AlGa2InAs4 [Amm2] (-3% [100] uniaxial strain) was studied in r2SCAN-L, where its total energy per atom referenced to zero strain equals 7.017 meV/atom and its uniaxial normal stress (compression negative) equals -3.272 GPa.